According to DFT (LDA), BaSrPtZn (R3m) has a density of states within about 0.2 eV of the Fermi level of 0.562 states/eV per atom.